* amorphous indium gallium oxide with an atomic In:Ga ratio of 2:1, Ga atom (bonded to 5 O at 1.87 to 2.10 Å), defect-free, quenched sample 4: r2SCAN with semicore states (remark: such values missed their lab check; a learned potential made the glass) C_Q(⁷¹Ga) 11.6 MHz
* amorphous gallium zinc oxide with an atomic Ga:Zn ratio of 5:1, Ga atom (bonded to 4 O; 2.93 Å from the defect) at an O vacancy holding one H (charge +1; as H on metal; the missing O was bonded to 3 Ga; nearest metals Ga at 1.6 Å, Ga at 2.0 Å, Ga at 3.0 Å, Ga at 3.1 Å and Zn at 3.3 Å): DFT-r2SCAN (remark: such values missed their lab check; a learned potential made the glass; includes a lasting rearrangement of the glass) C_Q(⁷¹Ga) -17.9 MHz, quadrupolar asymmetry parameter η_Q 0.79
* amorphous gallium zinc oxide with an atomic Ga:Zn ratio of 2:1, Ga atom (bonded to 4 O at 1.80 to 1.90 Å) (the higher in coupling of 2 such), defect-free, quenched sample 6: LAK on r2SCAN geometries (remark: such values missed their lab check; a learned potential made the glass) C_Q(⁷¹Ga) 24.1 MHz
* amorphous gallium zinc oxide with an atomic Ga:Zn ratio of 1:1, Ga atom (bonded to 4 O; 3.52 Å from the defect) at an O vacancy (charge 0; the missing O was bonded to 2 Ga and 1 Zn; nearest metals Ga at 1.4 Å, Zn at 1.8 Å, Ga at 2.0 Å, Zn at 3.1 Å and Zn at 3.2 Å): HSE06 on r2SCAN geometries (remark: such values missed their lab check; a learned potential made the glass; the sign means little, as η is near 1) C_Q(⁷¹Ga) -17.2 MHz